Calculated properties

Crystal, System, Functional, Remark, Initial-state shift in the 2p binding energy of one gallium atom caused by the defect centered 1.9 Å away [eV], Initial-state shift in the 2p binding energy of one gallium atom caused by the defect centered 2.2 Å away [eV], Initial-state shift in the 2p binding energy of one gallium atom caused by the defect centered 2.6 Å away [eV], Initial-state shift in the 2p binding energy of one gallium atom caused by the defect centered 2.7 Å away [eV], Defect-induced initial-state O 1s binding-energy shift for one atom 2.9 Å from the defect center (lower-valued of 2 site types at that distance) [eV], Defect-induced initial-state O 1s binding-energy shift for one atom 2.9 Å from the defect center (higher-valued of 2 site types at that distance) [eV]
Al2O3 on GaN(0001), "N vacancy with added 2 F (charge +1; 1.1 Å into the GaN from the interface at the Ga face (0001) of GaN; nearest its centre are F at 0.9 Å, F at 1.4 Å and Ga at 1.9 Å) in a stack", PBEsol on HSE06 geometries, atoms' shifts narrowly missed their lab check; one small model of the interface; the glass has partly ordered; includes a wider rearrangement of the stack, 0.76, 0.68, 0.56, 0.56, -0.05, 0.26